Relaxed structures from a DFT study of the etch step (*O)2SiCl2 + HCl(g) + H2O(g) → (*O)SiCl3 + *OH + H2O(g) (HCl breaking the Si-O back bond, with H2O as the proton's relay) on α-quartz SiO2(0001) with 9.7 geminal silanols per nm²

They can include metastable forms, forms that only their symmetry keeps from distorting, and reference structures, such as a clean host or a free molecule. Many lattices were held, and may come from another functional. Learned potentials proposed many of the starting structures, and made any amorphous part.

A slab (3 Cl, 29 H, 83 O and 35 Si atoms), relaxed in r2SCAN+rVV10 with the first 56 atoms held:
150
Lattice="12.8783 0 0 -6.4392 11.153 0 0 0 25" pbc="T T F"
O 4.898 0.035 6
H 0.004 0.703 6.009
O 0.299 1.628 6
H 8.283 2.296 6.009
O 8.578 3.221 6
H 3.683 3.89 6.009
O 3.978 4.815 6
H -0.916 5.483 6.009
O -0.621 6.408 6
H 7.363 7.076 6.009
O 7.658 8.001 6
H 2.764 8.669 6.009
O 3.058 9.595 6
H -1.836 10.263 6.009
H 6.634 0.006 6.192
H 2.035 1.599 6.192
H 10.314 3.192 6.192
H 5.714 4.786 6.192
H 1.115 6.379 6.192
H -3.484 7.972 6.192
H 4.794 9.565 6.192
O 7.541 0.274 6.441
O 2.942 1.867 6.441
O -1.658 3.46 6.441
O 6.621 5.053 6.441
O 2.022 6.647 6.441
O -2.578 8.24 6.441
O 5.701 9.833 6.441
Si 4.106 0.968 7.098
Si -0.493 2.562 7.098
Si 7.786 4.155 7.098
Si 3.187 5.748 7.098
Si -1.413 7.341 7.098
Si 6.866 8.935 7.098
Si 2.267 10.528 7.098
O 9.677 0.513 7.697
O 5.077 2.107 7.697
O 0.478 3.7 7.697
O 8.757 5.293 7.697
O 4.157 6.887 7.697
O -0.442 8.48 7.697
O -5.042 10.073 7.697
O -0.869 1.538 8.291
O 7.41 3.131 8.291
O 2.81 4.724 8.291
O -1.789 6.317 8.291
O 6.49 7.911 8.291
O 1.891 9.504 8.291
O -2.709 11.097 8.291
Si 10.744 0.739 8.89
Si 6.144 2.333 8.89
Si 1.545 3.926 8.89
Si -3.054 5.519 8.89
Si 5.225 7.113 8.89
Si 0.625 8.706 8.89
Si -3.974 10.299 8.89
O 6.594 0.905 9.494
O 2.03 2.51 9.486
O 10.304 4.106 9.498
O 5.714 5.694 9.475
O 1.087 7.279 9.469
O -3.488 8.89 9.503
O 4.803 10.469 9.459
O 10.065 1.566 10.093
O 5.469 3.166 10.096
O 0.866 4.764 10.1
O 9.144 6.371 10.093
O 4.536 7.942 10.09
O -0.074 9.527 10.094
O -4.653 11.133 10.095
Si 1.731 1.476 10.691
Si 10.025 3.059 10.702
Si 5.438 4.664 10.688
Si 0.83 6.264 10.697
Si -3.76 7.859 10.721
Si 4.491 9.446 10.669
Si -0.139 11.02 10.697
O 0.267 1.678 11.33
O 8.551 3.25 11.334
O 3.975 4.87 11.339
O 3.017 9.69 11.277
O 4.838 0.068 11.366
O -0.593 6.49 11.425
O 7.678 8.119 11.412
O 7.41 0.081 11.849
O 2.852 1.702 11.843
O -1.722 3.277 11.837
O 6.576 4.899 11.812
O 1.996 6.53 11.784
O 5.601 9.671 11.822
O -2.62 8.076 11.851
Si 3.286 5.83 12.442
Si 2.315 10.571 12.438
Si 4.149 1.005 12.488
Si -0.434 2.56 12.495
Si 7.868 4.187 12.464
Si 6.893 9.011 12.512
Si -1.346 7.378 12.554
O 9.761 0.562 12.947
O 5.225 2.069 13.026
O 0.664 3.622 13.021
O 8.978 5.242 12.963
O 4.372 6.899 12.951
O -0.335 8.498 13.143
O -4.994 10.185 13.056
O -0.861 1.634 13.745
O 2.812 5 13.741
O 1.961 9.635 13.706
O 3.678 0.151 13.8
O 7.414 3.336 13.758
O -1.803 6.486 13.817
O 6.484 8.151 13.808
Si 10.728 0.783 14.238
Si 6.183 2.437 14.287
Si 1.593 4.085 14.261
Si -2.951 5.43 14.275
Si 5.271 7.191 14.277
Si 0.744 8.767 14.317
Si -4.018 10.44 14.3
O -2.02 4.18 14.743
O 6.049 5.921 14.905
O 4.893 10.598 14.868
O 6.96 1.187 14.963
O 2.433 2.907 15.005
O 1.48 7.481 14.967
H 10.436 3.367 15.103
H 4.449 9.765 15.109
H 6.542 0.348 15.224
H -0.315 4.726 15.195
H 5.632 5.072 15.157
H 1.038 6.626 15.171
Cl -3.325 8.768 15.184
H 8.943 1.582 15.329
O 9.906 1.724 15.299
H 4.325 3.157 15.31
O 5.286 3.328 15.321
O 0.642 4.938 15.278
H 8.056 6.026 15.345
H 3.358 7.739 15.291
O 4.305 7.973 15.338
H 1.971 2.169 15.427
O 8.999 5.871 15.518
O -0.027 9.642 15.472
Cl 1.387 0.191 15.829
H 0.36 9.589 16.368
H -1.809 10.465 16.38
O 4.632 0.064 16.995
H 3.755 0.07 17.396
H -0.555 10.788 17.976
Cl 0.556 10.244 18.478

A slab (3 Cl, 29 H, 83 O and 35 Si atoms), relaxed in r2SCAN+rVV10 with the first 56 atoms held:
150
Lattice="12.8783 0 0 -6.4392 11.153 0 0 0 25" pbc="T T F"
O 4.898 0.035 6
H 0.004 0.703 6.009
O 0.299 1.628 6
H 8.283 2.296 6.009
O 8.578 3.221 6
H 3.683 3.89 6.009
O 3.978 4.815 6
H -0.916 5.483 6.009
O -0.621 6.408 6
H 7.363 7.076 6.009
O 7.658 8.001 6
H 2.764 8.669 6.009
O 3.058 9.595 6
H -1.836 10.263 6.009
H 6.634 0.006 6.192
H 2.035 1.599 6.192
H 10.314 3.192 6.192
H 5.714 4.786 6.192
H 1.115 6.379 6.192
H -3.484 7.972 6.192
H 4.794 9.565 6.192
O 7.541 0.274 6.441
O 2.942 1.867 6.441
O -1.658 3.46 6.441
O 6.621 5.053 6.441
O 2.022 6.647 6.441
O -2.578 8.24 6.441
O 5.701 9.833 6.441
Si 4.106 0.968 7.098
Si -0.493 2.562 7.098
Si 7.786 4.155 7.098
Si 3.187 5.748 7.098
Si -1.413 7.341 7.098
Si 6.866 8.935 7.098
Si 2.267 10.528 7.098
O 9.677 0.513 7.697
O 5.077 2.107 7.697
O 0.478 3.7 7.697
O 8.757 5.293 7.697
O 4.157 6.887 7.697
O -0.442 8.48 7.697
O -5.042 10.073 7.697
O -0.869 1.538 8.291
O 7.41 3.131 8.291
O 2.81 4.724 8.291
O -1.789 6.317 8.291
O 6.49 7.911 8.291
O 1.891 9.504 8.291
O -2.709 11.097 8.291
Si 10.744 0.739 8.89
Si 6.144 2.333 8.89
Si 1.545 3.926 8.89
Si -3.054 5.519 8.89
Si 5.225 7.113 8.89
Si 0.625 8.706 8.89
Si -3.974 10.299 8.89
O 6.608 0.91 9.495
O 2.052 2.506 9.462
O 10.305 4.11 9.511
O 5.711 5.697 9.481
O 1.076 7.272 9.464
O -3.492 8.886 9.492
O 4.794 10.472 9.473
O 10.067 1.567 10.097
O 5.456 3.164 10.086
O 0.869 4.75 10.106
O 9.132 6.368 10.086
O 4.542 7.956 10.094
O -0.059 9.533 10.099
O -4.656 11.13 10.092
Si 1.739 1.48 10.669
Si 10.016 3.058 10.709
Si 5.418 4.658 10.685
Si 0.815 6.254 10.69
Si -3.769 7.856 10.707
Si 4.502 9.456 10.694
Si -0.122 11.028 10.703
O 0.269 1.719 11.276
O 8.536 3.241 11.329
O 3.945 4.87 11.312
O 4.852 0.083 11.361
O -0.626 6.447 11.394
O 7.674 8.113 11.407
O 3.056 9.72 11.359
O 2.837 1.696 11.838
O 6.545 4.878 11.822
O 1.971 6.534 11.783
O -2.624 8.073 11.83
O 5.629 9.692 11.833
O 7.428 0.096 11.854
O -1.74 3.261 11.861
Si 3.258 5.815 12.427
Si 4.152 1.023 12.477
Si -0.428 2.543 12.476
Si 7.836 4.157 12.467
Si -1.357 7.356 12.518
Si 6.918 9.013 12.517
Si 2.308 10.594 12.502
O 4.354 6.872 12.946
O 5.187 2.136 12.985
O 8.94 5.231 12.95
O 9.727 0.583 13.078
O 0.629 3.62 13.059
O -0.313 8.45 13.078
O -4.951 10.159 13.075
O -0.818 1.544 13.68
O 2.776 4.965 13.709
O 3.71 0.162 13.792
O 7.4 3.306 13.762
O -1.833 6.489 13.795
O 6.471 8.15 13.801
O 1.921 9.656 13.757
Si 10.765 0.795 14.3
Si 6.138 2.433 14.279
Si 1.581 4.062 14.295
Si -3.012 5.472 14.258
Si 5.254 7.19 14.262
Si 0.695 8.769 14.306
Si -3.981 10.459 14.322
O -2.157 4.165 14.761
H -1.214 4.366 14.922
O 6.012 5.938 14.935
O 1.443 7.482 14.948
O 6.792 1.142 14.952
O 2.377 2.902 15.102
H 5.613 5.061 15.14
H 4.468 9.719 15.087
O 4.802 10.643 15.102
H 6.401 0.286 15.193
H 0.993 6.653 15.206
Cl -3.24 8.778 15.184
H 10.222 2.734 15.285
H 4.296 3.208 15.307
O 5.256 3.384 15.283
O 0.598 4.898 15.319
H 7.99 6.059 15.334
H 3.338 7.795 15.261
O 4.286 8.029 15.282
O -0.118 9.656 15.414
O 10.137 1.76 15.476
O 8.941 5.93 15.489
H -1.039 9.401 15.565
Cl 1.45 0.166 15.848
H 1.937 2.613 15.93
H 0.558 4.479 16.225
H 10.776 1.425 16.73
H 11.762 0.255 17.15
O 11.39 1.078 17.517
H -0.702 1.786 17.604
Cl 0.572 3.036 17.646
